formula & space group & system & functional & remark & result \\
\hline
CaRuGa2 & R-3m & neutral Ru vacancy, 32-atom cell, from the pure elements & r2SCAN meta-GGA & - & formation energy 0.78 eV \\
tetragonal SrCuO2 & - & point defect F_O, sublattice concentration 1/16 & HISS & - & electronic density of states near the Fermi level (within about 0.4 eV) 0.124 states/eV per atom \\
Ge7S3Se4 & Cm, no. 8 & point defect Vac_Se[0] (site 3 of 4), vs. pure elements, 42 atoms/cell & r2SCAN meta-GGA & doubtful: it includes the strain energy of another functional's geometry & formation energy 2.44 eV \\
NiSn2 intermetallic & Fm-3m, no. 225 & point defect Sn_i[0], Sn-rich environment, 24 atoms per supercell & HSE06 hybrid DFT & doubtful: it includes the strain energy of another functional's geometry & formation energy 3.96 eV \\
Au2N4TeSe & P1 & - & rev-vdW-DF2 & - & mean atomic volume 24.9 Å³ per atom \\
IrCo2Ni2Al5 intermetallic & P4mm, no. 99 & - & r2SCAN meta-GGA & - & formation energy per atom -0.70 eV/atom \\
NaGaTe2 & I-42d & - & HSE06 hybrid DFT & - & theoretical width of the largest electronic gap close to EF 2.340 eV; theoretical energy gap between occupied and unoccupied states 2.340 eV \\
Cd2CuP2O8(001) surface & P-1, no. 2 & 6.5 Å slab & DFT (PBEsol) & - & net spin moment 0.08 μB/atom \\
copper silicide (Cu4Si) & I4/m, no. 87 & - & rev-vdW-DF2 & doubtful: it includes the strain energy of another functional's geometry & formation energy per atom -0.04 eV/atom \\
ZrRhNiIn intermetallic & F-43m, no. 216 & point defect Vac_Zr[0], simulation box of 32 atoms & DFT (PBEsol) & - & electronic density of states near the Fermi level (within about 0.4 eV) 0.772 states/eV per atom \\
Hf3Ti2W intermetallic & Cmmm, no. 65 & - & WC & - & mean atomic volume 18.8 Å³ per atom \\
MnFe4 & I4/mmm & - & DFT (PBEsol) & - & cell parameter a 2.776 Å; cell length c 13.98 Å; calculated density 8.580 g/cm³; avg. NN distance rNN 2.407 Å; shortest interatomic distance d_min 2.403 Å \\
NbMo2Al8 intermetallic & C2/m, no. 12 & (100) facet, 9.1 Å slab & DFT (PBEsol) & - & electronic density of states near the Fermi level (within about 0.2 eV) 0.555 states/eV per atom \\
yttrium cobalt iodide (Y7CoI12) & R-3, no. 148 & point defect Vac_I[0] (site 1 of 2), simulation box of 40 atoms & r2SCAN meta-GGA & - & average outward displacement of the defect's nearest neighbors 0.169 Å; largest displacement of a host atom 0.293 Å \\
AgCu6 & Immm & (110) surface, 10.5 Å film & r2SCAN+SOC & - & E_vac − EF 4.71 eV \\
AgCu3Ni2Sn2 intermetallic & R-3m, no. 166 & (11-20) facet, 8.6 Å slab & HSE06 hybrid DFT & - & electronic density of states near the Fermi level (within about 0.2 eV) 0.312 states/eV per atom \\